Computed values

HSE run on (311)-oriented half-Heusler YPtSb surface, terminated by Pt over Sb, from the bulk band edges finished: electron affinity = 3.67 eV
HSE run on CsSmMnSe3 (Cmcm), (011) surface, ending in Mn over Se, from the bulk band edges (remark: 4f levels left out) finished: electron affinity = 2.62 eV
r2SCAN+U+rVV10 run on cesium manganese iodide CsMnI3 (P63/mmc), (10-11) surface plane, terminated by half a plane of I over CsI, from the bulk band edges finished: electron affinity = 2.73 eV
HSE run on (112)-oriented Ag2 Be1 S4 Si1 surface (I-4), terminated by half a plane of S over 2 S and Ag2BeSi, from the bulk band edges finished: electron affinity = 3.69 eV
HSE run on InAsS3 (Pnma), (103) surface, ending in S over As, S, 2 S, InS2 and As, from the bulk band edges finished: electron affinity = 4.63 eV
r²SCAN run on (010)-oriented B3 Ca1 H1 O6 surface (Pna21), terminated by OH over O, from the bulk band edges finished: electron affinity = 1.05 eV
r²SCAN run on MgGe(PO4)2 (C2/m), (10-1) surface, ending in O over 3 O, from the bulk band edges finished: electron affinity = 4.51 eV
HSE run on barium zinc oxide BaZnO2 (P3121), (10-10) surface plane, terminated by O over BaZn, from the bulk band edges finished: electron affinity = 1.26 eV
r²SCAN run on samarium osmium oxide Sm3OsO7 (Cmcm), (101) surface plane, terminated by half a plane of O over O and O, from the bulk band edges (remark: 4f levels left out) finished: electron affinity = 4.12 eV
r²SCAN run on (010)-oriented Ca2 O12 Si4 Zr1 surface (P21/m), terminated by half a plane of CaZr over 2 O, from the bulk band edges finished: electron affinity = 0.52 eV
r²SCAN run on (110)-oriented Ag1 F5 Si1 surface (C2/c), terminated by Ag over F, from the bulk band edges finished: electron affinity = 3.83 eV
r2SCAN+rVV10 run on (021)-oriented CoC4N2H4Cl2 surface (Cmmm), terminated by 2 H over C2Cl, from the bulk band edges finished: electron affinity = 4.50 eV